Calculated properties

With PBEsol, we obtain for tetragonal lanthanum manganite (P4/mbm) a magnetic moment per atom of 0.71 Bohr magnetons per atom.
With PBEsol, we obtain for CaFe4Sb12 (Im-3) (spins alternating (110) planes) a magnetic moment per atom of 0.00 Bohr magnetons per atom.